Calculated properties

LiFe3O5 (P21)
functional: r²SCAN
volume: 12.9 Å^3/atom

ULaBa2O6 (P21/c)
functional: r²SCAN
volume: 17.6 Å^3/atom

IrSBr5 (P-1)
functional: r²SCAN+rVV10
volume: 28.9 Å^3/atom

Ba3Li (Pm-3m)
functional: r²SCAN
theoretical density: 3.13 g/cm³
atomization energy per atom: 1.83 eV per atom
N(EF): 1.48 per eV per atom